Simulation summary

Crystal  Symmetry  Method  Result
PbSi<sub>4</sub>C<sub>5</sub>  #44  PET-OMat-S (machine-learned potential)  Voigt–Reuss–Hill shear modulus 156.5 GPa; Young's modulus (Voigt–Reuss–Hill average) 363.0 GPa; Poisson's ratio ν<sub>H</sub> in the Hill approximation 0.160; v<sub>L</sub> (polycrystal) 8.502 km/s; transverse wave speed c<sub>T</sub> in a polycrystalline solid 5.410 km/s; elastic Debye temperature θ<sub>D</sub> 778.0 K
Ti<sub>2</sub>PtPdIn<sub>2</sub>  #187  MACE-MPA-0 (machine-learned potential)  Voigt–Reuss–Hill shear modulus 28.27 GPa; Young's modulus (Voigt–Reuss–Hill average) 78.56 GPa; elastic constant C<sub>11</sub> 201.8 GPa; elastic constant C<sub>12</sub> 142.3 GPa; elastic constant C<sub>13</sub> 62.83 GPa; elastic constant C<sub>33</sub> 162.1 GPa